First-principles data

Q: What does SG4 give for neutral helium at an interstitial site in Cd2Sn2AsSb3 (C2) (32-atom cell, from the pure elements) (remark: doubtful: it includes the strain energy of another functional's geometry)?
A: The energy of formation is 0.43 eV.

Task: estimate the DFT (PBEsol) result for a neutral copper-on-sulfur antisite (5-fold site) in KThCuS3 (Cmcm) (36-atom cell).
Answer: largest displacement of a host atom 0.180 Å

Task: estimate the DFT (r2SCAN) result for gallium-site germanium (site 2 of 2) in InGa2Al3Sb6 (Cm) (1 in 6) (remark: doubtful).
Answer: energy of substitution 1.13 eV

Task: estimate the TM result for Bi3Sb3O3AsS5 (Cm) (close pair) (remark: doubtful: it includes the strain energy of another functional's geometry).
Answer: pairwise interaction energy ΔE_int (positive = repulsive) -0.092 eV

Task: estimate the hybrid DFT (HSE06) result for silicon-site tin (site 1 of 7) in 21R-SiC (R3m) (3.57% Sn).
Answer: cell parameter a 3.091 Å, lattice constant c 53.07 Å, average distance from the dopant site to its 4 nearest neighbors 2.065 Å and ΔV_atom/V_atom 1.705 %

Task: estimate the GW (G0W0 from r²SCAN) result for RbCdZrF7 (Cmcm).
Answer: calculated widest band gap in the vicinity of the Fermi level 8.759 eV and calculated E_LUMO − E_HOMO 8.759 eV

Q: What does TASK give for a two-dimensional crystal of Bi2SSeI2 (Pm) (1 layer) (remark: doubtful)?
A: The E_vac − E_CBM is 3.83 eV.

Task: estimate the DFT (r2SCAN) result for Zn substituting for Si in SrSiO3 (Pm-3m) (1 in 8).
Answer: cell parameter a 3.713 Å, average distance from the dopant site to its 6 nearest neighbors 2.047 Å and ΔV_atom/V_atom 4.603 %

Q: What does DFT (r2SCAN) give for the (10-10) surface of TiNiGa (P-62m) (5.8 Å film)?
A: The D(E) averaged from about 0.2 eV below to about 0.2 eV above E_F is 0.996 states/eV per atom.

Q: What does DFT (r2SCAN) give for a neutral vacant tungsten site in WPt3 (Pmmn) (32-atom cell)?
A: The avg. 1NN radial relaxation around the defect (+ outward, − inward) is 0.009 Å and the largest displacement of a host atom is 0.052 Å.

Q: What does DFT (PBEsol) give for RbKPtTe2 (Imm2)?
A: The volume is 33.0 Å³/atom.

Task: estimate the DFT (PBEsol) result for a Sr2Pd2In3(001) slab (C2/m) (13.9 Å film).
Answer: electron work function 3.75 eV

Task: estimate the SCAN+rVV10 result for InGa3PSb3 (P1).
Answer: D(E) averaged from about 0.2 eV below to about 0.2 eV above E_F 0.034 states/eV per atom

Task: estimate the HSEsol+SOC result for a TaNb2C2(11-20) slab (R-3m) (6.3 Å film) (remark: doubtful: it includes the strain energy of another functional's geometry).
Answer: surface energy γ 3.71 J/m²

Task: estimate the DFT (PBEsol) result for a neutral vacant nitrogen site in ZrMo2N3 (P63/mcm) (36-atom cell).
Answer: D(E) averaged from about 0.4 eV below to about 0.4 eV above E_F 0.456 states/eV per atom

Task: estimate the HISS+SOC result for the (11-20) surface of In4AlN3P2 (R3m) (5.5 Å film) (remark: doubtful: this k-mesh is coarse for a metal).
Answer: E_vac − E_CBM 4.10 eV

Task: estimate the DFT (r2SCAN) result for iron-site ruthenium in full-Heusler Co2FeAl (1 in 8).
Answer: energy of substitution 0.60 eV

Q: What does DFT (PBEsol) give for an Y2Fe2CSn2(010) slab (C2/m) (10.1 Å film)?
A: The magnetic moment per atom is 0.17 μB per atom.

Q: What does r²SCAN+rVV10 give for sulfur-site bismuth (next to 3 Mo) in WMoS4 (P-6m2) (1 in 16)?
A: The net spin magnetic moment per cell is 0.997 μB and the largest atomic spin magnetic moment is 0.187 μB.

Q: What does DFT (PBEsol) give for the (010) surface of eta-AuSn4 (Ccce) (5.9 Å film) (remark: doubtful)?
A: The D(E) averaged from about 0.2 eV below to about 0.2 eV above E_F is 0.510 states/eV per atom.

Q: What does DFT (r2SCAN) give for NaHfZr2O6 (Cm)?
A: The formation enthalpy is -3.35 eV per atom.

Q: What does MACE-MPA-0 (machine-learned potential) give for PtNi4Cu4 (I4/mmm)?
A: The lowest q = 0 optical phonon frequency ν_opt (minus sign if imaginary) is 118.6 cm⁻¹.

Task: estimate the hybrid DFT (HSE06) result for PdAuAgIn (I-4m2).
Answer: D(E) averaged from about 0.4 eV below to about 0.4 eV above E_F 0.298 states/eV per atom, shear modulus (VRH average) 25.00 GPa, Hill Young's modulus E_H 70.18 GPa, elastic stiffness constant C11 142.5 GPa, elastic stiffness constant C12 99.99 GPa and elastic stiffness constant C13 118.9 GPa

Q: What does DFT (r2SCAN) give for the (100) surface of Ba2Y2Bi2S (I4/mmm) (7.7 Å film)?
A: The mean NN distance is 2.976 Å, the extent of the slab's atomic coordinates along the surface normal is 5.607 Å and the minimum atomic pair distance r_min is 2.611 Å.

Task: estimate the hybrid DFT (HSE06) result for copper-site bismuth in wurtzite-stannite Cu2HgSiSe4 (1 in 8).
Answer: energy of substitution 2.56 eV

Task: estimate the DFT (PBEsol) result for nitrogen-site hydrogen in V3PtN (Pm-3m) (1 in 7).
Answer: D(E) averaged from about 0.4 eV below to about 0.4 eV above E_F 0.882 states/eV per atom

Task: estimate the WC result for Ca2CdAsSb (Cmc21) (remark: doubtful: it includes the strain energy of another functional's geometry).
Answer: formation enthalpy -0.93 eV per atom

Task: estimate the DFT (PBEsol) result for yttrium-site strontium in Y2C3N6 (R-3c) (1 in 8).
Answer: calculated widest band gap in the vicinity of the Fermi level 3.809 eV and calculated E_LUMO − E_HOMO 0.000 eV

Q: What does hybrid DFT (HSE06) give for a FeGeO3 clinopyroxene(001) slab (5.0 Å film)?
A: The ionisation energy is 6.01 eV.

Task: estimate the hybrid DFT (HSE06) result for the (11-20) surface of HgAsP (R3m) (3.5 Å film).
Answer: D(E) averaged from about 0.2 eV below to about 0.2 eV above E_F 0.363 states/eV per atom

Task: estimate the PBEsol+DMFT result for a Ti6CoSe2(10-10) slab (P-62m) (5.9 Å film).
Answer: largest screened d-shell local moment in the paramagnetic phase 0.468 μB, max. instantaneous d moment 1.715 μB and QP mass enhancement 1.394

Q: What does hybrid DFT (HSE06) give for K substituting for Rb in Rb2AuBi (Cmcm) (1 in 16)?
A: The calculated widest band gap in the vicinity of the Fermi level is 1.284 eV and the calculated E_LUMO − E_HOMO is 1.284 eV.